Computed values

At the revPBE+D3(BJ) level, the monoclinic Al1 Ga5 P6 (010) surface [Cm] (17.5 Å film) shows an electron affinity of 4.14 eV.

According to r2SCAN, the monoclinic Al2 Li1 Na1 O4 (010) surface [C2/m] (7.1 Å film) has an electron affinity of 1.73 eV.

According to WC, the rhombohedral As4 In5 P1 (11-20) surface [R3m] (4.3 Å film) has an electron affinity of 3.46 eV.

Experimentally, Cu1 I1 (F-43m) has an electron affinity of 3 eV. At the LDA level, a two-dimensional crystal of trigonal Cu1 I1 [P3m1] (2 layers) shows an electron affinity of 3.27 eV.

At the PBE level, the rhombohedral In1 N4 Sc1 Y2 (11-20) surface [R-3m] (5.0 Å film) shows an electron affinity of 2.94 eV.

According to r2SCAN, the trigonal Hg2 S1 Se1 (11-20) surface [P3m1] (8.5 Å film) has an electron affinity of 4.59 eV.

According to HSE06, a (001) surface slab of Ag1 Cl1 (about 11 Å thick, with Na for the outermost Ag) has an electron affinity of 2.38 eV.

At the PBE+D3(BJ) level, a two-dimensional crystal of trigonal Ga2 S1 Se1 [P3m1] (1 layer) (remark: doubtful) shows an electron affinity of 3.97 eV.

According to LDA, a two-dimensional crystal of monoclinic S4 Sn1 Zr1 [P2/m] (1 layer) has an electron affinity of 6.58 eV.

According to HSE06, the trigonal Ge3 S1 Se1 Te1 (11-20) surface [P3m1] (6.0 Å film) has an electron affinity of 4.02 eV.

According to HSE06@PBE, the antifluorite Rb2Se (111) surface (13.8 Å film) has an electron affinity of 1.12 eV.

Experimentally, SiO2 (phase not stated) has an electron affinity of 0.9 eV. At the PBE level, the rutile-type SiO2 (110) surface (9.0 Å film) shows an electron affinity of 4.18 eV.